Computed values

| Crystal | Space group | Case | Theory | Remark | Result |
|---|---|---|---|---|---|
| thermal ALD of TiSi2 on Si/Ti-terminated C54-TiSi2(131) (axes a < b < c) from Ti(N(CH3)2)3Cp, then SiH4 | - | doses: 10 Pa for 2 s then 100 Pa for 10 s, with 5 s purges | a mean-field microkinetic model on r2SCAN+rVV10//rev-vdW-DF2 (worse than guessing on published processes) | this model missed its lab check; the precursor already loosens a ligand as it lands; the model has no sink for the precursor's carbon, so any that stays limits growth; saturation is unsure, as dense layers rebuild the surface; no growth of TiSi2, with solid SiC favoured; that may be false, as this functional puts deposition too far uphill | net Si growth per cycle at 100 °C 0.00 atoms/nm²; net Ti growth per cycle at 100 °C 0.00 atoms/nm²; net Si growth per cycle at 200 °C 0.00 atoms/nm²; net Ti growth per cycle at 200 °C 0.00 atoms/nm²; net Si growth per cycle at 300 °C 0.012 atoms/nm²; net Ti growth per cycle at 300 °C 0.0062 atoms/nm² |
| B3 AlAs | - | H(i)-Si(Al) pair, charge 0, C3v symmetry, local vibrational mode: the highest of 2, mainly a stretch of Si-H | r²SCAN | - | H→D isotope shift of the defect's harmonic vibrational frequency -507.9 cm⁻¹; harmonic H/D frequency ratio with the defect's H replaced by D 1.395; harmonic vibrational frequency shift on substituting ³⁰Si for the defect's ²⁸Si -1.6 cm⁻¹ |
| aqueous conversion of [Cu(C2H4NO2)(H2O)] (T-shaped, singlet, ligand bound by 1 O on N and 1 carbonyl O, protonated at amide N) to [Cu(C2H4NO2)(H2O)] (linear, singlet, ligand bound by 1 amide N, protonated at O on N) | - | ligand, in any protonation state: acetohydroxamate | ωB97M-V/SMD//B3LYP-D4 with 12 explicit outer waters and a learned potential's vibrations | not checked against measurements; unsure by about 10 kJ/mol | ΔG° at 25 °C 14.0 kJ mol⁻¹ |
| Pd2Si | P-62m | Pt(i) | RPBE on r2SCAN geometries | not checked against measurements; it pushes an atom of Pd off its site | E_sol(Pt) vs. bulk Pt 0.11 eV |